## beta-Ga2O3, calcium incorporated on the gallium sublattice complexed with hydrogen at an interstitial site, charge +1, spin 1/2, on the Ga site with 6 O at a mean 2.00 Å, about C1 symmetry, nucleus: O with 3 Ga at 1.84 to 1.98 Å, 2.78 Å from the atom with the most spin
DFT-HSE06 results
smallest-magnitude principal value of the ¹⁷O hyperfine tensor: -2.27 MHz
intermediate-magnitude principal value of the ¹⁷O hyperfine tensor: -2.54 MHz
largest-magnitude principal value of the ¹⁷O hyperfine tensor: -38.4 MHz
core-polarization contribution to the ¹⁷O isotropic hyperfine coupling constant: 9.99 MHz

## monoclinic HfO2 (P21/c), Lu on Hf's site next to Nb on Hf's site, charge +1, spin 1/2, about C1 symmetry, nucleus: O with 3 Hf at 2.03 to 2.16 Å, 2.74 Å from the atom with the most spin
DFT-HSE06 results
smallest-magnitude principal value of the ¹⁷O hyperfine tensor: 0.17 MHz
intermediate-magnitude principal value of the ¹⁷O hyperfine tensor: 0.56 MHz
largest-magnitude principal value of the ¹⁷O hyperfine tensor: -31.7 MHz
core-polarization contribution to the ¹⁷O isotropic hyperfine coupling constant: 8.99 MHz